crystal; symmetry; system; functional; remark; result
Si(001)/Si4O5N2 system; -; Si dangling bond (backed by three Si, a centre of the Pb family) near the interface, 0.9 Å into the Si from interface 1, total charge 0, reaction: Si• + HF → Si-F + H; HISS; "one path at one site in one model; a route with other bond changes is lower; the released atom ends up bonded, not free; an end point may not be fully relaxed; more than one step, with one saddle converged; the path dips below its start; not checked against measurements"; forward barrier 0.89 eV
bare (001) surface of monoclinic HfO2; -; "surface Hf atom (bonded to 5 O, and to O of the adsorbate; 0.9 Å below the adsorbate-free surface's top heavy atom; one of 2 alike) beside reacted H2O (split into OH (on Hf) and H (on O)), coverage = 0.95/nm2"; r2SCAN ΔSCF on r2SCAN+rVV10 geometries; "its lab check passed, but had no case like this; the surface is metastable, as it has a lower form; its calibration, in a metal, may not carry over; other products may be lower; less sure for a transition metal in a compound"; core-level Hf 4f7/2 binding energy (from the vacuum level of the adsorbate-free surface, calibrated to one measured line) 22.02 eV
Zr; P63/mmc; Cu on Zr's site at the I2 stacking fault on (0001); DFT (r2SCAN); -; "distance from Cu to its nearest atom (on the site nearest the fault plane) 3.102 Å; distance from Cu to its nearest atom (far from the fault) 3.092 Å; relaxation volume (far from the fault) -13.0 Å³"
low-density amorphous InGaZnO4 (4.75 g/cm³); -; O atom (neighbours In at 2.14 Å (which has 5 O), In at 2.16 Å (5 O), In at 2.18 Å (5 O), Zn at 2.29 Å (4 O)), lower-energy rearrangement of defect-free quenched sample 3, with a broadening of 1 eV, photon energies calibrated to the peak measured for ZnO; r2SCAN with half a core hole; "not checked against measurements; a learned potential made the glass"; "peak cross-section of the O K-edge absorption (1st of 3 peaks) 1.12 Mb; peak cross-section of the O K-edge absorption (2nd of 3 peaks) 0.91 Mb; peak cross-section of the O K-edge absorption (3rd of 3 peaks) 0.51 Mb"
reaction Rh(cyclo[CH2CH2CHCHCH2CHCHCH])(EtCp)* → Rh(EtCp)* + cyclo[CH2CH2CHCHCH2CHCHCH]* on Rh(111); -; -; harmonic transition-state theory on rev-vdW-DF2; "this method missed its lab check on barriers; DFT didn't follow the whole path"; "log10 of the forward rate constant in s⁻¹ (200 °C) 2.0; log10 of the forward rate constant in s⁻¹ (300 °C) 3.9; log10 of the forward rate constant in s⁻¹ (400 °C) 5.2; log10 of the backward rate constant in s⁻¹ (300 °C, per site at unit coverages) 1.3"
TiSi2(001) (Strukturbericht C54, clean surface); -; F atom (bonded to Si and Ti of the surface) of reacted WF6 (split into F4W (on Si and Ti), F (on Si and Ti) and F (on Ti)), coverage = 0.64/nm2; r2SCAN ΔSCF on r2SCAN+rVV10 geometries; "its lab check passed, but had no case like this; the thin slab distorts; the surface is metastable, as it has a lower form; other products may be lower"; core-level F 1s binding energy (from the Fermi level, calibrated to one measured line) 685.86 eV
ScAl3; #221; suspended 0.47 nm diameter [110]-oriented nanowire, periodic Al4Sc2 cell of 6 atoms, current parallel to the wire, at 300 K; PBEsol on rescaled r2SCAN geometries; not checked against measurements; "ballistic conductance 2.28 G₀; ballistic conductance per cross-sectional area 1.00 ×10¹⁵ S/m²; ratio to the bulk's ballistic conductance per area 1.74; ratio to the bulk's conductivity (at the same constant relaxation time) 0.817"
the aqueous oxidation of the Ga-Sb bond of Ga(OH)2(H2O)-SbH2 (a cluster model of GaSb) by H2O2; -; 3 further explicit waters, etchant at 1 mol/L, multistep oxidation; ωB97M-V/SMD//B3LYP-D4; "this method missed its lab check; probably too high, as this functional overestimates saddles with a long O-O bond; includes the metal's uptake of water; the metal may hold too few waters"; Gibbs energy of the second transition state relative to the separated reactants (Ga-O forms, Sb-O forms, Ga-Sb breaks and O-O breaks, 25 °C) 108.6 kJ/mol